DFT results

Pd5Ga in C2/m, #12; r2SCAN meta-GGA; reflectance at 450 nm 57 %; reflectance at 550 nm 61 %; reflectance at 633 nm 64 %; reflectance at 650 nm 65 %